DFT results

Within HSE, a slab cut parallel to the (110) plane of Rh$_{5}$Ni (about 8 Å thick ({100} on the underlying cubic axes), with Co for the outermost Ni) is found to have a net moment of 1.07 μB per atom. Within PBEsol+SOC, the (001) facet of PuSb (space group Fm$\bar{3}$m, No. 225) (12.3 Å film) is found to have a net moment of 2.34 μB per atom.